DFT results

When an O atom (neighbours Ga at 1.96 Å (which has 4 O), Zn at 2.04 Å (4 O), Zn at 2.05 Å (4 O), In at 2.12 Å (5 O); 2.32 Å from the defect) at an O vacancy (charge +2; the missing O was bonded to 2 In and 1 Zn; nearest metals Zn at 2.0 Å, In at 2.5 Å, In at 2.6 Å, Zn at 2.8 Å and Zn at 3.0 Å) in amorphous InGaZnO4 (cooled at 270 K/ps) is calculated with LAK on r²SCAN geometries (remark: such values missed their lab check; a learned potential made the glass; includes a lasting rearrangement of the glass), the ¹⁷O quadrupolar coupling constant C_Q is -2.07 MHz and the η (EFG) is 0.45.